Ga₂InTe₃ (C2/m); r²SCAN; ΔE_f: -0.44 eV atom⁻¹
Ga₄CdAs₄S (Cm); r2SCAN+rVV10; ΔE_f: -0.49 eV atom⁻¹
SrPd5As3 (Cmcm); r²SCAN; ΔE_f: -0.64 eV atom⁻¹
CrKO₃F (P1); HSE06+D3; ΔE_f: -1.91 eV atom⁻¹
LiNO₃ (R3̄c); r2SCANh; ΔE_f: -1.01 eV atom⁻¹; vs experiment: formation enthalpy = -482.3 kJ/mol (trigonal, 298 K)
ordered Mg₀.₇₅Zn₀.₂₅Te (P4̄3m); r2SCAN+rVV10; ΔE_f: -0.89 eV atom⁻¹
Sc₄Y₃LaO₁₂ (Pm); r2SCAN+rVV10; ΔE_f: -3.90 eV atom⁻¹
Zr4Os2In5 (Pbam); r²SCAN; ΔE_f: -0.41 eV atom⁻¹
Ru₂ThP₂ (Pnma); HSE06+D3; ΔE_f: -1.40 eV atom⁻¹
melilite-type Be₂Er₂GeO₇; r²SCAN; ΔE_f: -3.16 eV atom⁻¹
wurtzite-derived MoZn₃N₄; r²SCAN; ΔE_f: -0.36 eV atom⁻¹
LuRbO₂ (R3̄m); r²SCAN; ΔE_f: -2.95 eV atom⁻¹
ordered CdTe₀.₇₅S₀.₂₅ (R3m); HSE; ΔE_f: -0.60 eV atom⁻¹
AuPdO₂ (C2/m); r²SCAN; ΔE_f: -0.34 eV atom⁻¹
Nb₂SrRbO₆ (P4/mmm); r²SCAN; ΔE_f: -2.94 eV atom⁻¹
AlCr₂C MAX phase (P6₃/mmc); GGA-PBEsol; ΔE_f: -0.23 eV atom⁻¹
Nb2O5 (C2); r²SCAN; ΔE_f: -2.54 eV atom⁻¹; vs experiment: Nb2O5 (phase not stated): formation enthalpy = -1903.3 kJ/mol, or -2.8181 eV/atom
BaMgSbF (P4/nmm); r²SCAN; ΔE_f: -2.21 eV atom⁻¹
cubic perovskite FeSrO₃; r²SCAN; ΔE_f: -2.29 eV atom⁻¹
BiAgOTe (P4/nmm); HSE; ΔE_f: -0.56 eV atom⁻¹
Sr4Nb3O10 (I4/mmm); r²SCAN; ΔE_f: -3.08 eV atom⁻¹
AuThLi (P4/nmm); r²SCAN; ΔE_f: -0.51 eV atom⁻¹
Cd₂HgMgSe₄ (I4̄2m); HSEsol; ΔE_f: -0.79 eV atom⁻¹
PdBi₂O₄ (P4/ncc); r²SCAN; ΔE_f: -1.10 eV atom⁻¹